Simulation summary

gas-phase dissociation GaH2Ph → GaH2 + Ph; B2GP-PLYP-D3(BJ)//ωB97X-D3(BJ) (remark: not checked against measurements); bond cleavage energy at 0 K: 3.81 eV
conversion of one MoI4(g) with 2 HCHO(g) to Mo(s), releasing 2 CO(g) and 4 HI(g); optB88-vdW//rev-vdW-DF2 (remark: this method missed its lab check, putting depositions too far uphill); electronic energy change of the reaction, ΔE: 2.01 eV; reaction free energy at 200 °C with each gas at 1 bar: -0.26 eV; reaction free energy at 300 °C with each gas at 1 bar: -0.64 eV; reaction free energy at 400 °C with each gas at 1 bar: -1.02 eV